Computed values

According to DFT (r2SCAN), the (010) surface of SrAg2GeS4 (space group I222) has a surface energy of 0.30 J m-2.
At the r²SCAN+rVV10 level, the (100) surface of InAs2Te (space group P4/mmm) (remark: perhaps lowered by a distortion) shows a surface energy of 0.19 J m-2.
At the rev-vdW-DF2 level, As1 Bi3 Te6 (space group R3m) shows a crystal density of 7.37 g/cm³ and a formation energy ΔEcp relative to the most competing phases of 14 meV/atom.
According to DFT (r2SCAN), O9 Pb3 Ti2 Zr1 (space group Pmm2) has a bulk modulus of 91 GPa.
According to DFT (r2SCAN), CaGa2B2O7 (space group Cmcm) has a mean atomic volume of 11.0 Å³ per atom.
According to DFT (r2SCAN), Ba1 Ga3 Pd2 (space group P6/mmm) has a mean atomic volume of 19.8 Å³ per atom.
At the DFT (r2SCAN) level, a neutral vacancy on the thorium sublattice in In1 Rh1 Th1 (space group P-62m) shows a M_tot(with vacancy) − M_tot(pristine) of 0.00 μ_B.
According to the study of a defect (r²SCAN, against HSE06's band edges), the phosphorus interstitial in Ba2 O3 Zn1 (space group C2/c) has a defect formation energy at mid-gap under the most favorable growth conditions of 5.37 eV.